{"formula": "Sr3Ga2N2H", "sg": "I4/mmm", "xc": "r2SCAN", "magnetization M [Bohr magnetons per atom]": 0.00}